Computed values

## Cs2AgInCl6 double perovskite (Fm-3m), -2% uniaxial strain along [111]
HSE06@PBE results
calculated bandgap: 2.25 eV

## Al5N2Sb2As (C2), lattice fixed to that of Ga5N2Sb2As
r2SCAN results
calculated bandgap: 0.48 eV

## MgPbZr2S6 (Pmm2)
PBE results
calculated bandgap: 1.43 eV

## ZnSiN2 (P-6m2)
TPSS results
calculated bandgap: 0.00 eV

## barium monoferrite (BaFe2S4)
r2SCAN results
calculated bandgap: 1.24 eV

## Mg3Zn3W2N8 (Pm), +1.5% isotropic strain within the (001) plane
HSE06@PBE results
calculated bandgap: 4.19 eV

## Hf2TiSiO8 (I-4m2)
PBEsol results
calculated bandgap: 3.76 eV

## VCo2PtSi2 (P21/m)
LDA results
calculated bandgap: 0.00 eV